PBE run on Pb2Sn4SSe5 (Cm), under uniaxial strain of -0.5% in the [001] direction finished: volume = 28 Å³/atom
PET-OMAD-S (machine-learned potential) run on Al2AsSb (R3m), +4.5% shear strain between [1-100] and [0001] finished: lowest optical phonon at the zone centre (negative if imaginary) = 58.40 cm⁻¹